DFT results

* HfZrSnS₆ in R3, #146, isolated sheet, 2L: HSE06+D3 average nearest-neighbor distance ⟨d_NN⟩ 2.548 Å, vertical distance between the top and bottom atoms 9.024 Å, average spacing between neighboring layers 6.128 Å
* TiRuRhZn, thin (110)-oriented layer, about 9 Å thick, with cobalt in place of the outermost rhodium: HISS+SOC (remark: doubtful: the run may have ended in a false, metastable or unconverged electronic or spin state) density of states within about 0.2 eV of the Fermi energy 0.408 states/eV per atom
* Ir₅Rh₃ in P4/mmm, #123, Rh-site Ag (site 2 of 2), doped with 8.33% silver: r2SCAN density of states within about 0.4 eV of the Fermi energy 1.073 states/eV per atom
* Ba₂Ag₃Al₄Sn in C222, #21, Al-site Ge (site 3 of 3), substituted fraction x = 1/12: r2SCAN (remark: doubtful) ΔE_sub -0.3 eV
* Rb₂ZrCl₄Br₂ in I4/m, #87: PBEsol cell volume per atom 30 Å³ per atom
* Ni3AuBi8 in R-3, (0001) surface, 3.7 Å film: HISS work function 4.0 eV
* SrIr₂In₂ in P4/nmm, #129: HSE06 density of states within about 0.4 eV of the Fermi energy 0.328 states/eV per atom
* BaYCo₄P₄ in P4/mmm, #123: PBEsol elastic constant C33 159.6 GPa, elastic constant C44 79.12 GPa, VRH Poisson's ratio 0.248, v_L (polycrystal) 5.864 km s⁻¹, polycrystalline transverse sound velocity 3.393 km s⁻¹, Θ_D (elastic) 453.5 K
* Ta₃NbV in C2/m, #12: r2SCAN unit-cell edge length a 13.42 Å, b 4.571 Å, unit cell dimension c 5.641 Å, cell angle beta (conventional cell) 98.21 degrees
* LiC₂HO₂(010) surface in P-1, #2, slab thickness = 4.7 Å: r2SCAN E_vac − E_CBM 3.2 eV
* B3P2Sb in P3m1: r²SCAN+rVV10 theoretical HOMO-LUMO energy gap ΔE_HL 0.101 eV
* RbAuS2 in P4/mbm: mTASK (remark: doubtful) hole effective mass (harmonic mean over directions) 1.129 m_0